compound	space group	system	functional	remark	calculated band gap [eV]
AlGaS2Se (010)	Cm, monoclinic	9.3-Å-thick slab	WC	doubtful: the cells may differ in a second way, such as a distortion that only some of them made, so their differences needn't come from the stated change	2.3
CaYIr	F-43m	-	HSE06	-	0.0
HfPtSe6Zr	Cm, monoclinic	ultrathin sheet, 1-layer	r2SCAN+rVV10	-	0.9
CoNiRu2	R-3m, rhombohedral	-	PBEsol	-	0.0